Calculated properties

| crystal | system | functional | remark | result |
|---|---|---|---|---|
| Pb-doped ZnO (P63mc, 1.39% of Zn sites substituted, 5.9×10²⁰ cm⁻³) | neutral dopant in a 3m configuration, repeated periodically, cell clamped at the dopant-free r2SCAN lattice | r²SCAN | not checked against measurements | ⟨d$_{NN}$⟩ around Pb 2.313 Å; shortest Pb nearest-neighbor distance 2.294 Å; maximum nearest-neighbour distance of Pb 2.370 Å; displacement of the Pb atom from its ideal lattice site 0.08 Å; average bond length of the replaced host atom before doping 1.973 Å |
| F-43m GaAs containing 6.9×10²⁰ cm⁻³ of Pb_Ga defects (3.12% of Ga sites) | neutral dopant in a -43m configuration, repeated periodically, cell clamped at the dopant-free r2SCAN lattice | r²SCAN | not checked against measurements | ⟨d$_{NN}$⟩ around Pb 2.716 Å; displacement of the Pb atom from its ideal lattice site 0.00 Å; average bond length of the replaced host atom before doping 2.454 Å |